Ta4VCo5 (space group P4/mmm) by PBEsol => formation energy -0.15 eV per atom